Computed values

Formula; Space group; Theory; Remark; Energy of mixing from Sc and Mg in the P63/mmc structure [meV/atom]
MgSc; P4/mmm; DFT (PBE); doubtful: it includes the strain energy of another functional's geometry; -41.24
Mg3Sc; P63/mmc; r2SCAN+rVV10; -; -38.52